Simulation summary

Crystal	Space group	Functional	Result
YTa3Os2B4	Pmmm	DFT-PBE	formation energy -0.56 eV/atom
Mg₂ZnAs₂	P3m1	DFT-r2SCAN	density 4.38 g/cm³; energy above competing phases 9 meV/atom; cohesive energy 2.73 eV/atom